Calculated properties

r2SCAN+U gives FrUBr6 in R-3m, #166 a formation energy of -1.59 eV/atom.
r²SCAN gives RbEuBeF6 in P21/m, #11 an energy above hull of 0.0 meV/atom, a cohesive energy of 5.00 eV/atom and a density of 4.67 g/cm³.
r²SCAN gives Y2Pd5Au in I4/mmm, #139 an interband ε2 (3 eV) of 19 and an interband ε2 (5 eV) of 9.0.
r2SCAN+rVV10 predicts that Sn3As2S6 in P-3, #147 has an electron effective mass of 0.53 m_e.